## gaseous ScCl2(OtBu), name: (tert-butoxo)dichloroscandium
ωB97X-D3(BJ) results
Sc–Cl interatomic distance (central atom to ligand): 2.307 Å
d(Sc–O): 1.815 Å
θ(Cl–Sc–Cl): 123 °
θ_min(Cl–Sc–O): 118 °
max. bond angle Cl-Sc-O: 119 °